Crystal  System  Functional  Remark  Quadrupole coupling C_Q of ¹⁷O [MHz]  Field-gradient asymmetry η
amorphous InGaZnO4  O atom (bonded to 2 Ga and 1 Zn; 3.84 Å from the defect) at an O vacancy (charge +2; the missing O was bonded to 1 In, 2 Ga and 1 Zn; nearest metals Ga at 2.2 Å, Ga at 2.2 Å, In at 2.3 Å, Zn at 2.7 Å and In at 3.3 Å)  r2SCAN  such values missed their lab check; a learned potential made the glass  5.52  0.19